Computed values

Within TASK, an O vacancy with added H and F near the interface of SiO2 on Si0.75Ge0.25(001) strained to Si (0.3 Å from interface 1 on the Si0.75Ge0.25 side) (remark: one site in one model; a metastable level in HSE06; the same calculation in HSE06 missed its lab check) is found to have an E(+2/+1) − EV, with EV of Si0.75Ge0.25 of 0.32 eV.